crystal & space group & method & interband ε2 (0.5 eV) & interband ε2 (0.75 eV) & interband ε2 (1 eV) & interband ε2 (1.25 eV) & interband ε2 (1.5 eV) & interband ε2 (2 eV) \\
\hline
orthorhombic CoRuIr & Imm2 & r²SCAN & 102 & 88 & 70 & 59 & 53 & 45 \\